Simulation summary

| crystal | symmetry | functional | E_form [eV atom⁻¹] |
|---|---|---|---|
| Na2FeTeO6 | #14 | r²SCAN | -1.44 |